{"formula": "amorphous Ta2O5 with a surface OH density of 4.7 nm⁻²", "case": "Cl atom (no bond to the surface; accepting 3 H bonds from O) of reacted SiCl4 (split into Cl3Si (on O) and Cl (with no bond to the surface)), areal coverage of 0.79 per square nanometer", "xc": "r2SCAN+rVV10", "remark": "one small patch, and a learned potential made the glass; the surface is metastable, as it has a lower form; other products may be lower", "shortest H···acceptor distance among hydrogen bonds accepted from O [angstrom]": 1.87, "height relative to the topmost heavy atom of the surface before adsorption [angstrom]": 0.1}